Calculated properties

C₇H₇IN₂O₃ [#2] by r2SCAN+rVV10 → compression modulus 15 GPa
CsSn₂Cl₅ [#140] by r2SCAN+rVV10 shifted to the HSE06 gap → photon energy hν at the 1 per micron onset of direct absorption 3.93 eV, theoretical absorption onset relative to the band gap 0.10 eV, photon energy hν at the 10 per micron onset of direct absorption 4.02 eV, absorption coefficient at 589 nm from direct transitions 0.00 per μm, ideal PCE at 0.5 μm absorber thickness (direct transitions only) 0.1 %